free-standing TiO2(101) thin film (rutile, P42/mnm, 6 cation layers), 2×1 surface supercell (50 Å²), each surface carrying 2 additional O as peroxo species by LDA on r2SCAN+rVV10 geometries (remark: not checked against measurements; these methods wrongly put other TiO2 phases below rutile) -> energy above the bulk rutile polymorph (P42/mnm) plus free O2 at 0 K 327.0 meV per cation